Computed values

Crystal & Symmetry & System & Functional & Remark & Result \\
\hline
wurtzite aluminum nitride & - & substitutional cobalt on the aluminum site, spin magnetic moments of 5 and 4 μB in charge states +1 and 0, respectively & r²SCAN + one-dimensional multiphonon theory with HSE06 coupling & other routes probably dominate; such values missed their lab check badly, and real capture can be far faster & direct non-radiative multiphonon capture cross-section for holes at 300 K, defect initially in charge state 0 2.5e-18 cm² \\
rhombohedral antimony tritelluride & - & substitutional bismuth on the antimony site & r²SCAN+rVV10 & - & Bader charge of the Bi atom in charge state 0 0.75 e \\
HZO (HfZrO$_{4}$) & Pc & hafnium vacancy defect, spin magnetic moments of 1 and 0 μB in charge states -1 and -2, respectively & hybrid DFT (HSE06) & the host also self-traps holes; from an extrapolated curve; such barriers missed their lab check, and real ones can be far lower & ΔE$_{b}$ for hole capture, q = -2 (classical, from potential energy curves along the configuration coordinate) 0.04 eV \\
rhombohedral lanthanum aluminum oxide & - & gallium in an interstitial position, in the lowest-energy configuration along its migration path & DFT-PBEsol & rough, as the host's stress is far from linear; a rival form or path lies close; not checked against measurements & relaxation volume ΔV$_{rel}$ of the +3 charge state, Fermi energy at the valence band edge 21.2 Å3; relaxation volume of the defect with charge +3, electron chemical potential at the CBM 17.7 Å3 \\